Computed values

We ran HSE06 on YSc2In2N5 (I4/mmm, tetragonal) and found that its calculated direct band gap is 1.711 eV. When Ga3Al5PAs7 (R3m, rhombohedral) (under 1.5 GPa pressure) is calculated with HSE06, the atomic volume is 22.1 Å³ per atom. When CdMoF6 (P63/mmc, hexagonal) is calculated with PET-OMat-S (machine-learned potential), the minimum optical phonon frequency ω_min at the Γ point (imaginary modes negative) is -107.8 1/cm. When perovskite CdTiO3 (Pnma, orthorhombic) is calculated with HSE06, the θD^el is 598.4 K. We ran PET-MAD-S 1.6 (machine-learned potential) on LuGa2 (P6/mmm) (remark: doubtful: it relaxed to a cell whose proportions differ from the given one's by over 8%; without LO-TO splitting) and found that its highest Γ-point phonon frequency is 260 1/cm. We ran MACE-MPA-0 (machine-learned potential) on Pd6Mg2B (Fm-3m, cubic) and found that its bulk modulus is 128 GPa. When BeCd6Se7 (R3, rhombohedral) is calculated with LDA, the calculated E_gap is 0.58 eV. We ran r2SCAN on SnC (P3m1) and found that its atomic volume is 16.8 Å³ per atom. We ran WC on LaTaO4 (Pbca, orthorhombic) (remark: doubtful: it includes the strain energy of another functional's geometry) and found that its E_form is -3.35 eV per atom. When HfZr3STe7 (P3m1) (+1.6% biaxial strain in the (0001) plane) is calculated with MVS, the N(E) within ~0.4 eV of EF is 0.152 states/eV per atom. When Pb2MgS3 (I4/mmm, tetragonal) is calculated with PBEsol, the E_form is -0.80 eV per atom. When CdSbS2Cl (C2/m, monoclinic) is calculated with r2SCAN, the hole effective mass mh* harmonically averaged over directions is 1.092 m0, the shear modulus (VRH average) is 19.38 GPa, the polycrystalline Young's modulus (Hill) is 48.60 GPa, the VRH Poisson's ratio is 0.254 and the longitudinal sound velocity vl (polycrystalline) is 3.588 km/s.